compound  space group  method  result  measured
orthorhombic MgSiN<sub>2</sub>  Pna2<sub>1</sub>  r2SCAN meta-GGA  density ρ 3.16 g cm⁻³; energy above the convex hull of competing phases -216 meV per atom; cohesive energy per atom 5.36 eV atom⁻¹  density 3140 kg/m³ (ceramic, 300 K)
NaSc26Bi13  I4/mmm  r²SCAN+rVV10  density ρ 6.68 g cm⁻³; cohesive energy per atom 4.22 eV atom⁻¹; density of states at the Fermi level 0.65 per eV per atom  -